First-principles data

Formula; Space group; System; Method; Remark; Relative formation energy of Fe (most stable site = 0) under extreme Co-rich conditions, at which a native defect forms at no energy cost [eV]; Relative formation energy of Fe (most stable site = 0) under extreme Si-rich conditions, at which a native defect forms at no energy cost [eV]; ΔEf relative to the most stable Fe site (midpoint chemical potentials) [eV]
CoSi; P213; Fe on Si's site; PBEsol; not checked against measurements; 0.00; 3.49; 1.45